At the rev-vdW-DF2 level, the reaction Al(CH3)3Cl* → Al(CH3)3* + Cl* on Al/Cu-terminated η2-CuAl(001) (axes b < c < a) (remark: the saddle has no imaginary mode on a rigid slab; an earlier saddle may be higher) shows a Al-Cl distance in the transition state (breaking bond) of 3.18 Å, a net Bader charge on the adsorbate in the transition state of -1.24 e and a zero-point correction to the forward barrier of -0.01 eV.
According to HSE, a Si vacancy near the relaxed Si0.5Ge0.5(001)/SiO2 interface (4.9 Å from interface 2 on the Si0.5Ge0.5 side, at a site with 2 Ge and 2 Si nearest neighbours) (remark: one site in one model) has a net spin moment (charge state -1) of 1 μB, a shortest distance across the vacancy, Si-Si (charge state -1) of 2.71 Å and a largest Hirshfeld spin of one atom, on Ge (charge state -1) of 0.29 μB.
According to r2SCAN + transition-state theory with a kT/h prefactor, an O vacancy near the interface of amorphous SiO2 on β-Ga2O3(-201) (1.7 Å into the β-Ga2O3 from interface 1, total charge +2, reaction: H in the O vacancy + H on a nearby anion → the vacancy + H2) (remark: one path at one site in one model; the reactants have a lower arrangement; not checked against measurements) has a log10 of the zero-point-corrected forward rate per second (at 125 °C) of 1.2 and a log10 of the zero-point-corrected forward rate per second (at 400 °C) of 6.2.
At the PBE0-D3(BJ)//ωB97X-D3(BJ) level, gaseous BCl(AsH3) (name: (arsine)chloroboron) (remark: not checked against measurements; the neutral has a lower form; this method's vertical and adiabatic electronic energies are in an impossible order, so at least one is poor) shows an adiabatic electron affinity (the anion is rearranged) of 3.41 eV.
At the r2SCAN+rVV10 level, the band of the symmetric Al-O stretch of OH bonded to two Al and Hf (mixed with the symmetric Hf-O stretch of OH bonded to Hf; one mode per cell) at the reacting site before the step O-H* + O-Hf(OH)3* → (O)2Hf(OH)2* + H2O (earlier: HfCl4 binds at O-H and loses Cl as HCl, then H2O replaces the grafted group's Cl with OH, releasing HCl (three times)) on hydroxyl-covered (0001) face of alpha-Al2O3 with 15.3 bridged OH groups/nm² (lateral cell size 1.4 nm²) (remark: not checked against measurements; less sure, as it couples to atoms that were held) shows an infrared intensity (per cell, field normal to the surface) of 0.0 km/mol.
According to LAK on r2SCAN geometries, an O atom (bonded to 3 In and 1 Zn; 2.58 Å from the defect) at an O vacancy with one H 2.1 Å away (charge -1; as H on metal; the missing O was bonded to 3 In and 1 Zn; the metals nearest to the vacant site are In at 1.6 Å, In at 1.8 Å, Zn at 2.4 Å, In at 2.8 Å and In at 3.5 Å) in amorphous In-Ga-Zn oxide (In:Ga:Zn = 10:1:1) (remark: such values missed their lab check; a learned potential made the glass; it may ionize in a larger cell; metals trap two of the electrons, and in HSE06 such forms are almost never as stable as charge +1) has a quadrupole coupling C_Q of ¹⁷O of -2.57 MHz.
According to PBEsol (partly with r2SCAN force constants) + T-matrix, the H_i defect in diamond cubic Si [Fd-3m] (in the q = +1 charge state) (remark: not checked against measurements; rough, as an atom is too loosely held to be harmonic; rough, as it relaxed to another structure than r2SCAN's; that move may be an artifact of one k-point; rough, as its distortion may be an artifact of one k-point) has a lowest resonant phonon-scattering frequency (sharp or broad, from the scattering phase shifts) of 2.9 THz.
According to LDA on r2SCAN+rVV10 geometries, (001)-oriented polar orthorhombic HfO2 (space group Pca2_1) between short-circuited (110)-oriented molybdenum electrodes (8 cation planes thick, bcc Mo strained to fit the film, abrupt single-domain model, polarization counted from cubic fluorite, with 1 O removed for each outermost cation at its top interface, polarized toward the top interface) (remark: not checked against measurements; an energy is sensitive to the k-mesh; includes any change in the interface's reconstruction) has an energy change from the stoichiometric interface (relative to O2 at 0 K, uncorrected) of 5.03 eV per O removed.
At the LAK on r2SCAN geometries level, an O atom (bonded to 4 In at 2.12 to 2.25 Å) in a-InGaZnO (In:Ga:Zn = 3:1:1) (quenched structure 8, no defects) (remark: such values missed their lab check; a learned potential made the glass; the sign means little, as η is near 1) shows a quadrupole coupling C_Q of ¹⁷O of -3.10 MHz.
According to GGA-PBEsol, rock salt Zn0.67Mg0.33O with Ga on 4.17% of the cation sites and compensating vacancies on 2.08% of the cation sites (stress-free, one quasi-random Zn29Mg16Ga2O48 cell) (remark: the same calculation in r2SCAN+rVV10 missed its lab check) has an energy relative to the wurtzite phase of 44.2 meV per formula unit.
At the r²SCAN level, a Ga atom (bonded to 4 O; 2.54 Å from the defect) at an O vacancy with one H 3.3 Å away (charge -1; as H on metal; the missing O was bonded to 1 In and 2 Ga; the metals nearest to the vacant site are In at 1.5 Å, Ga at 1.7 Å, Ga at 2.7 Å, Ga at 3.5 Å and In at 3.7 Å) in In-Ga-O in the amorphous phase (In:Ga at. ratio 1:1) (remark: not checked against measurements; a learned potential made the glass; metals trap two of the electrons, and in HSE06 such forms are almost never as stable as charge +1; without the cell's charged background, about 0.2 eV higher per unit of positive charge; with the core hole its sign may differ) shows an initial-state Ga 1s binding-energy shift (relative to its element's mean in the defect-free film) of -0.15 eV and an initial-state Ga 1s binding-energy shift (relative to the same atom without the defect) of -0.22 eV.
At the r2SCAN+rVV10 level, Pca2₁ ZrO2 with an uncompensated oxygen-vacancy concentration of 1.56% of the O sublattice ((001) film, 0% biaxial strain, Zr32O63 supercell, uniform polarization reversal via the tetragonal phase) (remark: not checked against measurements) shows a switching barrier of 43.1 meV per formula unit, an energy of the reversed state relative to the start, with the dopants left in place of 0.1 meV per formula unit and a spontaneous polarization (half the charge switched along c) of 54.7 μC/cm².
According to r2SCAN+rVV10, m-ZrO2(001) with 7.5 bridging OH nm⁻², after Br substitution of 5.6 OH nm⁻² (lateral cell area of 1.07 nm²) has a number of broken back bonds in the cell of 0.
According to r²SCAN, the Ba_Al defect in Al7 Ga1 N8 [Cm] (ordered alloy, Wyckoff position 2a, coordinated by 4 N at an average distance of 1.90 Å) has a distance from the Ba atom to its nearest neighbour, N (charge 0) of 2.35 Å, a displacement of the Ba atom from the lattice site (charge 0) of 0.19 Å, a distance from the Ba atom to its nearest neighbour, N (charge -1) of 2.40 Å and a displacement of the Ba atom from the lattice site (charge -1) of 0.12 Å.
According to optB88-vdW//rev-vdW-DF2, the surface reaction CCHCHCC_ads → CHCC_ads + CHC_ads over Cu(111) (remark: the same calculation in rev-vdW-DF2 missed its lab check) has an activation barrier from the adsorbed reactant of 2.05 eV.
According to PBEsol ΔSCF on r2SCAN+rVV10 geometries, an F atom (bonded to Mo, and to La of the surface) of intact adsorbed MoF6 on clean (0001) surface of hexagonal La2O3 (surface concentration Γ = 0.83 nm⁻²) (remark: not checked against measurements; partly dissociated, with a bond stretched by over 18%; at best metastable, as a reacted form is lower; a bond of the surface opens; a little less sure, as it converged slowly) has a core-level F 1s binding-energy shift (relative to F bonded to Mo in gaseous MoF6) of -3.91 eV.